Computed values

KTl2ScF6 [Fm-3m]
functional: AFQMC on the volume (with the RPA's size correction and r2SCAN's curve)
volume from auxiliary-field quantum Monte Carlo: 18.23 A^3/atom
bulk modulus K calculated with AFQMC: 44 GPa

Mn3Cu2 [I4/mmm], (105) surface
functional: DFT-r2SCAN
work function Φ: 4.3 eV

V2NiH6 [I4/mmm]
functional: a learned potential, on a structure that the potential relaxed and DFT didn't
MLIP-relaxed volume (no DFT relaxation): 6.03 A^3/atom
MLIP formation energy (MLIP-relaxed structure, no DFT relaxation): -0.068 eV per atom
ML-potential decomposition energy (negative if stable, structure relaxed by the potential and not by DFT): 91 meV per atom

Ba10Ni5O17 [C2/m]
functional: DFT-r2SCAN
remark: the magnetic order is undecided
max. atomic moment: 1.20 μB
magnetisation μ_0M: 0.12 T
spin polarization ratio at the Fermi energy (absolute value): 79 %
energy of the lowest non-ferromagnetic order relative to the ferromagnetic state: 0.0 meV per magnetic atom

TiC6 [R-3m], (01-15) surface
functional: DFT-r2SCAN
work function Φ: 4.0 eV

ScCr2Zn [P4/nmm], compare: mixture
functional: RPBE against the same mixture relaxed again
energy above the competing-phase mixture (RPBE): 132 meV per atom

Ni2Pd3Cu2Au [P4mm]
functional: r2SCAN+DMFT at 600 K with a fixed double counting, paramagnetic
calculated paramagnetic-phase band gap from dynamical mean-field theory: 0.0 eV
maximum DMFT instantaneous local moment √⟨m_z²⟩: 1.03 μB
largest long-time local moment (z component, paramagnetic DMFT): 0.42 μB

Mg10Mn2V3O15 [Cm]
functional: r2SCAN+U
canting angle from collinear alignment of the spin spiral's closest spins that rotate relative to each other: 85 °

Cr2Pt4Si [I4/mmm]
functional: DFT-r2SCAN
K_0: 196 GPa

Hf6AlP2 [P2_1/c]
functional: r2SCAN+rVV10
atomic volume: 18 A^3/atom

Ti2AlN MAX phase (20-21) surface
functional: DFT-r2SCAN
surface energy γ: 2.0 J/m^2

PmTaBr8 [P2_1/c]
functional: r2SCAN+rVV10
mass per unit volume: 5.08 g/cc

Ni2FeRuO6 (10-14) surface [R3]
functional: r2SCAN+U
remark: may be polar
surface energy γ: 1.4 J/m^2

YCo4Ir [P-6m2]
functional: DFT-r2SCAN
mass per unit volume: 9.76 g/cc
E_compound − E_competing phases: 125 meV per atom
cohesive energy per atom: 5.19 eV per atom
electronic DOS g(E_F): 1.07 per eV per atom

B2As [C2/m]
functional: diffusion Monte Carlo on cohesion (with LDA's fixed nodes)
DMC atomization energy per atom: 5.15 eV per atom

Sr4ZnO5 [Pnma]
functional: DFT-r2SCAN
mass per unit volume: 5.06 g/cc
E_compound − E_competing phases: 42 meV per atom
cohesive energy per atom: 4.96 eV per atom